{"formula": "α-cristobalite SiO2(101) surface with 4.9 single silanols/nm²", "case": "etch step (*O)2GeF2 + HF(g) + H2O(g) → (*O)GeF3 + *OH + H2O(g) (HF breaking the Ge-O back bond, with H2O as the proton's relay; once the site has reacted with 1 HF; Ge in place of the reacting Si atom), supercell cross-section 1.63 nm²", "xc": "transition-state theory on RPBE//r2SCAN+rVV10", "remark": "r2SCAN+rVV10 missed its lab check on barriers; the saddle may be that of another motion; this method's largest rise lies between other states", "base-10 logarithm of the first-order rate constant in s⁻¹ for reaction of the adsorbed reactant at 25 °C": -4.6, "base-10 logarithm of the first-order rate constant in s⁻¹ for reaction of the adsorbed reactant at 250 °C": 2.9, "base-10 logarithm of the first-order rate constant in s⁻¹ for reaction of the adsorbed reactant at 600 °C": 6.9}